First-principles data

At the TPSS level, monoclinic Ag4AuPdSn2 (Pm, No. 6) shows a density of states within about 0.2 eV of the Fermi level of 0.308 states/eV per atom.
According to MACE-MPA-0 (machine-learned potential), tetragonal AsBaNi2P (P4mm, No. 99) has a volume of 19.3 Å³ per atom.
At the LDA level, cubic O3SnSr (Pm-3m, No. 221) shows a bulk modulus of 174 GPa.
At the PBE+D3(BJ) level, orthorhombic Hf3S8W (Imm2, No. 44) shows a density of 6.704 g/cm³, a mean distance to the nearest neighbour of 2.474 Å, a lattice constant a of 3.394 Å, a lattice constant b of 23.92 Å, a lattice constant c of 5.955 Å and a mean distance from the Hf site to its 6 nearest neighbours of 2.539 Å.